Simulation summary

## WSi2 (space group I4/mmm), Si migration by the vacancy mechanism, self-diffusion, rich limits set by the pure elements or spontaneous vacancies, ignoring other compounds
RPBE on r²SCAN geometries results
remark: the same calculation in r2SCAN missed its lab check; may not be converged with the cell's size; diffusion in real samples may be far faster
W-rich activation energy for diffusion via equilibrium vacancies: 1.97 eV
Si-rich activation energy for diffusion via equilibrium vacancies: 2.43 eV

## clean Si-Co-Si trilayer-terminated CoSi$_{2}$(111), O atom (bonded to Mo, and to Si and Co of the surface; one of 2 alike) of intact adsorbed MoO2Cl2, coverage 0.91 per nm²
PBEsol ΔSCF on r²SCAN+rVV10 geometries results
remark: its lab check passed, but had no case like this; partly dissociated, with a bond stretched by over 18%
oxygen 1s electron binding energy below the Fermi level after calibration against a single experimental peak: 530.58 eV

## amorphous multicomponent oxide with In, Ga and Zn cations in a mole ratio of 1:1:2, O atom (bonded to 3 Zn; to 4 Zn without the defect; 1.63 Å from the defect) at interstitial H (charge -1; as a hydroxyl; nearest metals Zn at 2.5 Å, Zn at 2.5 Å, Zn at 2.6 Å, Ga at 2.7 Å and In at 2.8 Å)
DFT (r2SCAN) results
remark: not checked against measurements; a learned potential made the glass; metals trap two of the electrons, and in HSE06 such forms are almost never as stable as charge +1; includes a lasting rearrangement of the glass; without the cell's charged background, about 0.2 eV higher per unit of positive charge; with the core hole its sign may differ
initial-state chemical shift of the O 1s binding energy from its mean in the defect-free film: -0.66 eV
defect-induced initial-state shift in the O 1s binding energy of the same atom: -0.65 eV

## moly disilicide (MoSi$_{2}$) (space group I4/mmm), boron interstitial
LAK + defect scattering theory results
remark: not checked against measurements; only the initial slope, as a whole at.% may add far less; may not be converged with the cell's size
direction-averaged residual resistivity per atomic percent in the dilute limit: 191 μΩ cm per at.%

## Si(111):Cl with one Cl on every top-layer Si atom, plus 1.7 adsorbed Cl per nm², reaction 1/2 Cl2(g) → Cl(surface), 1.15 nm² cell
r²SCAN+rVV10 results
remark: this method missed its lab check on metals; a rebuilt layer, which a real surface needn't reach
integral reaction energy at this coverage, averaged from zero coverage: -0.44 eV

## amorphous InGaZnO$_{4}$ cooled from the melt at 270 K/ps, Ga atom (bonded to 4 O; 3.26 Å from the defect) at an O vacancy holding one H (charge +1; as H on metal; the missing O was bonded to 1 In, 1 Ga and 2 Zn; nearest metals Ga at 1.9 Å, Zn at 2.4 Å, Zn at 2.5 Å, In at 2.8 Å and Ga at 3.3 Å)
LAK on r²SCAN geometries results
remark: such values missed their lab check; a learned potential made the glass
C_Q(⁷¹Ga): -9.6 MHz

## CH$_{3}$C(O)CHC(CH$_{2}$)O(ads) → CH$_{3}$CCHC(CH$_{2}$)O(ads) + O(ads) on CoAl(110) with mixed Al/Co termination
rev-vdW-DF2 results
remark: not checked against measurements
reaction energy for separately adsorbed reactants and products: -0.26 eV

## Y in place of Hf at the 180° domain wall on (010) in polar orthorhombic (Pca21) HfO2, with the tetragonal pattern reversed and the polar layers in register, which is locally Pbca, charge -1, defect at (0, 0, 0) of the non-polar parent's cell, one defect per 53 Å² of wall
r²SCAN on r²SCAN+rVV10 geometries results
remark: not checked against measurements; uncorrected for its images' field, which can attract the wall
binding energy of the defect to the domain wall, positive for attraction: 0.044 eV
abs(E$_{domain}$ 1 − E$_{domain}$ 2) of the defect: 0.000 eV

## amorphous ZrF4, reaction Zr* + 4 F* + Al(CH3)3(g) → Zr vacancy + ZrF3(CH3)(g) + AlF(CH3)2(g) at a top Zr atom (originally bonded to 6 F), 1.39 nm² cell
RPBE//r²SCAN+rVV10 results
remark: r2SCAN+rVV10 missed its lab check on which materials etch; one site of one small amorphous model
energy of the overall reaction per atom removed: 1.60 eV

## bulk ZnO (P63mc) in which yttrium occupies 2.78% of the zinc positions (impurity density 1.2×10²¹ cm⁻³), periodic array of neutral dopants, at the undoped r2SCAN lattice, no spin-orbit coupling
LAK on r²SCAN geometries results
remark: not checked against measurements
Fermi level position above the CBM: 1.158 eV

## clean, fully strained Ge$_{0.875}$Sn$_{0.125}$(001)-2×1, lattice-matched in plane to Ge (strain −1.9%), reaction PH3(g) → PH2* + H* (dissociative adsorption) at the two atoms of one dimer (bare Ge and bare Ge), 2.56 nm² cell
RPBE//r²SCAN+rVV10 results
remark: not checked against measurements; one random arrangement of the alloy
adsorption energy before reaction (negative if bound): -0.39 eV
reaction energy with the separated reactants as the zero of energy, to the product: -0.81 eV

## amorphous multicomponent oxide with In, Ga and Zn cations in a mole ratio of 1:1:4, Zn atom (bonded to 4 O; to 5 O without the defect; 3.98 Å from the defect) at interstitial H (charge -1; as a hydroxyl; nearest metals In at 2.4 Å, Zn at 2.5 Å, In at 2.6 Å, Zn at 2.6 Å and Ga at 3.5 Å)
HSE06 on r²SCAN geometries results
remark: such values missed their lab check; a learned potential made the glass; it may ionize in a larger cell; metals trap two of the electrons, and in HSE06 such forms are almost never as stable as charge +1
⁶⁷Zn NMR quadrupolar coupling parameter C_Q: -12.4 MHz